The model's 4 Pt atoms bonded to nine Pt and one Si in the electrode in a stack of amorphous SiO$_{2}$ sandwiched between two Pt(111) electrodes was studied in PBEsol on r2SCAN geometries (remark: atoms' shifts narrowly missed their lab check; one small model of the interface; the stack has a lower, rebuilt form), where its average initial-state Pt 4f chemical shift from the mean binding energy in the electrode interior equals -0.24 eV, its lowest Pt 4f binding energy shift in the initial-state approximation, relative to the average binding energy in the electrode interior equals -0.27 eV and its upper end of the range of initial-state Pt 4f XPS shifts relative to the mean line within the electrode equals -0.19 eV.